DFT results

ZrAuIn (Cmcm) | HSE06 (remark: doubtful: it includes the strain energy of another functional's geometry) | energy difference ΔE with respect to the F4̄3m phase: 101.3 meV/atom
hexagonal HfAuAl (P6₃/mmc, no. 194) | LDA (remark: doubtful: it includes the strain energy of another functional's geometry) | energy difference ΔE with respect to the F4̄3m phase: -18.52 meV/atom
HfPtSi (Imm2) | WC (remark: doubtful: it includes the strain energy of another functional's geometry) | energy difference ΔE with respect to the F4̄3m phase: -51.70 meV/atom